Simulation summary

RPBE//rev-vdW-DF2 run on the reaction Zn(C2H5)2F* + RuOF3* → RuO(C2H5)F3* + Zn(C2H5)F* on Ru(0001) (remark: further bonds break past the saddle) finished: activation barrier from the separately adsorbed reactants = 0.86 eV
r²SCAN+rVV10//rev-vdW-DF2 run on reaction MoO(OH)F2* + H* → MoOF2* + H2O* on the Mo(110) surface (remark: the same calculation in rev-vdW-DF2 missed its lab check; the saddle is only one stage's, and another may be higher; DFT didn't follow the whole path) finished: activation barrier from the separately adsorbed reactants = 1.87 eV
r²SCAN+rVV10//rev-vdW-DF2 run on Al(C2H5)3Br* + TaBr4* → Al(C2H5)2Br* + Ta(C2H5)Br4* on Al3Ta(110) (Al termination) (remark: the same calculation in rev-vdW-DF2 missed its lab check; the barrier may be too low, as DFT didn't follow the whole path) finished: activation barrier from the separately adsorbed reactants = 1.80 eV
rev-vdW-DF2 run on reaction H2* + O* → OH* + H* on Mo/Si-terminated tetragonal MoSi2(110) (remark: this method missed its lab check) finished: activation barrier from the separately adsorbed reactants = 1.05 eV